First-principles data

When Si_i in corundum-type Ga2O3 is calculated with r²SCAN with HSE06 band edges + a hydrogenic model with r²SCAN's band mass (remark: a lower state may be missing; the host's gap may be too narrow), the transition level above valence band (+2/+1) is 4.57 eV, the transition level below conduction band (+2/+1) is 0.07 eV, the transition level above valence band (+1/0) is 4.62 eV and the transition level below conduction band (+1/0) is 0.02 eV.
We ran scalar-relativistic ωB97M-V on an isolated pair of neutral Ga and Os atoms (lowest electronic state found, head-on collision, by centre-of-mass energy) (remark: not checked against measurements; lacks spin-orbit coupling, which matters here) and found that its distance of closest approach (at 1 eV) is 1.875 Å, its distance of closest approach (at 3 eV) is 1.766 Å, its distance of closest approach (at 10 eV) is 1.603 Å, its distance of closest approach (at 30 eV) is 1.386 Å and its distance of closest approach (at 100 eV) is 1.118 Å.
When the reaction Si-H* + Ru(cymene)(chd) → Si-Ru(chd)(cymene·H)* (Ru(cymene)(chd) = (1,3-cyclohexadiene)(p-cymene)ruthenium) on Si(100)-(2×1), with one H on each dimer atom (1.18 nm² cell) is calculated with rev-vdW-DF2//r²SCAN+rVV10 (remark: r2SCAN+rVV10 missed its lab check on barriers; a higher saddle may lie on the way; a lower path may exist), the transition-state energy (relative to the separated reactants) is 0.35 eV.
When the gas-phase dissociative ionization e⁻ + Pt(CO)2(CNMe) → Pt(CO)(CNMe)⁺ + CO + 2 e⁻ (CNMe: methyl isocyanide) is calculated with PBE0-D3(BJ)//ωB97X-D3(BJ) (remark: not checked against measurements), the thermochemical threshold energy at 0 K is 8.91 eV.
We ran non-spin-polarized r²SCAN+rVV10//rev-vdW-DF2 in VASP on the reaction Mo(NH)I2* → Mo(NH)I* + I* on β-Mo2N(001) (remark: the same calculation in rev-vdW-DF2 missed its lab check; these minima needn't be the lowest) and found that its forward barrier from the local minimum just before the transition state is 0.064 eV and its reverse barrier from the local minimum just after the transition state is 0.196 eV.
We ran r²SCAN+rVV10 on the reaction O-H* + MoCl5 → O-MoCl4* + HCl at a full inhibitor layer of methanesulfonic acid (bound by MeSO3H + OH* → CH3SO3* + H2O; 3.4 per nm²), less one molecule per cell, on non-crystalline SiO2 with 4.1 surface OH groups per square nanometer (1.45 nm² periodic slab model) (remark: not checked against measurements; an unconfirmed saddle; one patch of a glass that a learned potential made; the slab has a lower form) and found that its transition-state energy (relative to the separated reactants) is 0.87 eV, its activation barrier (from the adsorbed state) is 1.83 eV and its shift of the transition-state energy by the inhibitor (inhibited less uninhibited surface, each at its best site) is 1.28 eV.
We ran r²SCAN+rVV10 on a single F adatom on one-layer WSe2 (remark: not checked against measurements) and found that its adsorption energy from the free atom (negative if bound) is -1.522 eV.
We ran RPBE//rev-vdW-DF2 on the reaction Ir(acac)3* → Ir(acac)2* + acac* on Ir(111) precovered with 1.9 acac per nm² (1.61 nm² cell, acac: acetylacetonate) (remark: the barrier may be too high, as the path starts above the reactants' lowest state; the clean surface was searched harder than the layer; DFT didn't follow the whole path; it binds differently on the clean surface; the clean surface's value is doubtful) and found that its energy of the transition state less that on the clean surface, both relative to the gas is 3.57 eV.
We ran transition-state theory on rev-vdW-DF2//r²SCAN+rVV10 on the reaction HfCp2Me2 → C12H15Hf* + H* (by C-H scission; HfCp2Me2 = bis(cyclopentadienyl)dimethylhafnium) on bare C54-TiSi2(001) (1.57 nm² cell, gas at 10 Pa) (remark: this method missed its lab check on sticking probabilities; a lower, reacted state exists; its electronic state is in doubt; other bonds change too; the slab has a lower form) and found that its log10 of the reverse rate constant in s⁻¹ (250 °C) is 12.6.
We ran r²SCAN+rVV10//rev-vdW-DF2 on the elementary step SiH2Cl* + * → SiHCl* + H* on Mo(110) (remark: the same calculation in rev-vdW-DF2 missed its lab check) and found that its activation barrier from the adsorbed reactant is 0.12 eV.
We ran optB88-vdW//rev-vdW-DF2 on CH3C(C)C(CH)CH3/RuSi(110) (CsCl-type, Ru/Si-terminated) (remark: the same calculation in rev-vdW-DF2 missed its lab check) and found that its formation energy (against CH4(g) and H2(g)) is 6.00 eV.
We ran harmonic transition-state theory on r²SCAN+rVV10//rev-vdW-DF2 on the elementary step WI3* + * → WI2* + I* on W(110) (remark: the same calculation in rev-vdW-DF2 missed its lab check on barriers; a bond is so stretched that an adsorbate may be little more than its pieces) and found that its log10 of the forward rate constant in s⁻¹ (200 °C) is 9.0, its log10 of the forward rate constant in s⁻¹ (300 °C) is 9.6, its log10 of the forward rate constant in s⁻¹ (400 °C) is 10.0 and its log10 of the backward rate constant in s⁻¹ (300 °C, per site at unit coverages) is 5.4.
We ran rev-vdW-DF2 on Ru(dmpd)2 adsorbed on Ru(0001) precovered with 7.5 NH per nm² (1.59 nm² cell, dmpd: 2,4-dimethylpentadienyl) and found that its net Bader charge on the adsorbate is -0.06 e, its work function change on adsorption is 0.00 eV and its highest harmonic wavenumber of the adsorbate is 3121 cm-1.
We ran PBE0-D3(BJ)//ωB97X-D3(BJ) on the gas-phase dissociative ionization e⁻ + SiH(NHtBu) → Si(NHtBu) + H⁺ + 2 e⁻ (remark: not checked against measurements) and found that its thermochemical threshold energy at 0 K is 16.69 eV.
We ran DFT (PBEsol) on an interlayer of fluorine (7 atoms/nm²) sandwiched between two (0001) surfaces of C40-type VSi2 (bottom layer named first, in-plane close-packed directions parallel) (remark: the same calculation in r2SCAN missed its lab check; an idealized interface; a lower structure may exist) and found that its work of separation (at the weakest cut) is 1.67 J/m².
We ran CCSD(T)//PBE0-D3(BJ) on the gas-phase reaction Mo(CO)5(thf) → Mo(CO)4(thf) + CO (thf: tetrahydrofuran) and found that its bond dissociation enthalpy at 298 K is 133.7 kJ/mol.
We ran r²SCAN with half a core hole on an O atom (neighbours Ga at 1.92 Å (which has 5 O), In at 2.12 Å (5 O), In at 2.22 Å (5 O), In at 2.43 Å (6 O)) in a-In–Ga–Zn–O with cation ratio In:Ga:Zn = 10:1:1 (quenched sample no. 2, free of defects, convolved with a 1 eV broadening function, energies calibrated on the observed peak of ZnO) (remark: not checked against measurements; a learned potential made the glass) and found that its peak cross-section of the O K-edge absorption (1st of 2 peaks) is 1.05 Mb and its peak cross-section of the O K-edge absorption (2nd of 2 peaks) is 1.01 Mb.
When the reaction SiCl4* → SiCl3* + Cl* on Rh(111) is calculated with optB88-vdW//rev-vdW-DF2 (remark: the same calculation in rev-vdW-DF2 missed its lab check; the saddle is mainly another motion than the bond's breaking), the activation barrier from the adsorbed reactant is 0.38 eV and the energy of the transition state relative to the gas-phase reactant is -0.27 eV.
When wurtzite-type GaN with iron substituted on 8.33% of the cation sites (fully relaxed, single Ga44Fe4N48 SQS) is calculated with DFT-LDA (remark: not checked against measurements), the lattice constant a is 3.155 Å and the lattice constant c is 5.142 Å.
When gaseous tBuF (name: tert-butyl fluoride) is calculated with ωB97M-V without VV10//ωB97X-D3(BJ), the dipole moment is 1.99 D and the mean static electronic polarizability is 7.98 Å³.
We ran r2SCAN meta-GGA on an O atom (bonded to 3 Ga; 2.44 Å from the defect) at an O vacancy holding two H (charge +2; as one H on metal and a hydroxyl; the missing O was bonded to 4 Ga; nearest metals Ga at 1.8 Å, Ga at 2.0 Å, Ga at 2.2 Å, Ga at 2.2 Å and Ga at 3.3 Å) in amorphous InGaO_x (In/Ga = 1/2) (remark: such values missed their lab check; a learned potential made the glass) and found that its quadrupole coupling C_Q of ¹⁷O is 5.41 MHz and its field-gradient asymmetry η is 0.12.
We ran LC-ωPBE-D3(BJ)/SMD//B3LYP-D4 on the wet-etch step in which aqueous Cl⁻ breaks the W-O bond of the WO3 cluster model WO2(OH)-OWO2OH (1 M etchant, 3 more waters treated explicitly, bond from the metal to the incoming group forms first) (remark: this method missed its lab check; includes the metal's uptake of water; the metal may hold too few waters; forms with a further bridge, which can be much lower, were left out) and found that its Gibbs energy of the reactant complex relative to the separated reactants (25 °C) is -17.0 kJ/mol, its Gibbs energy of the first transition state relative to the separated reactants (W-Cl forms, 25 °C) is 1.6 kJ/mol, its Gibbs energy of the first intermediate relative to the separated reactants (with the bond whole and a new group other than water on the metal, 25 °C) is -37.3 kJ/mol, its Gibbs energy of the second transition state relative to the separated reactants (H transfer, 25 °C) is -6.4 kJ/mol, its Gibbs energy of the second intermediate relative to the separated reactants (with the bond whole and a new group other than water on the metal, 25 °C) is -5.5 kJ/mol and its Gibbs energy of the third transition state relative to the separated reactants (W-O breaks, 25 °C) is 5.1 kJ/mol.
We ran LAK on r²SCAN geometries on an O atom (bonded to 1 In and 2 Ga; 2.70 Å from the defect) at interstitial H (charge -1; as a hydroxyl; nearest metals Ga at 2.6 Å, Ga at 2.6 Å, Ga at 2.7 Å, Ga at 2.8 Å and Ga at 2.8 Å) in amorphous In-Ga oxide (In:Ga = 1:5) (remark: such values missed their lab check; a learned potential made the glass; metals trap two of the electrons, and in HSE06 such forms are almost never as stable as charge +1; includes a lasting rearrangement of the glass) and found that its quadrupole coupling C_Q of ¹⁷O is 6.67 MHz.
When the gas-phase dissociative ionization e⁻ + CoCp → Co + Cp⁺ + 2 e⁻ is calculated with ωB97M-V//ωB97X-D3(BJ) (remark: not checked against measurements; unsure, as CCSD(T) disagrees), the thermochemical threshold energy at 0 K is 11.39 eV.